Simulation summary

1. Hf7ZrSi8 (Cm): optB88-vdW (remark: doubtful: it includes the strain energy of another functional's geometry) mixing enthalpy with respect to Pnma HfSi and Pnma ZrSi 0.112 meV per atom